1. Cu₄Al (space group C2/m, no. 12): DFT (LDA) formation energy -0.19 eV/atom
2. MgHfAu₂Si₂ (space group P6̄m2, no. 187): DFT (r2SCAN) formation energy -0.50 eV/atom
3. Sc₃NiGa₂Al₃ (space group P6̄2m, no. 189): hybrid DFT (HSE06) (remark: doubtful: it includes the strain energy of another functional's geometry) formation energy -0.76 eV/atom
4. K2TlGaSe6 (space group Cm): TPSS (remark: doubtful: it includes the strain energy of another functional's geometry) formation energy -0.52 eV/atom